DFT results

DFT-PBEsol run on Ge3 N8 Si3 (Pm), +0.5% [001] uniaxial strain finished: volume per atom = 11.6 Å3/atom
PET-OMat-S (machine-learned potential) run on Cu3 S2 Se1 (P3m1), at a pressure of 3 GPa finished: bulk modulus K = 93 GPa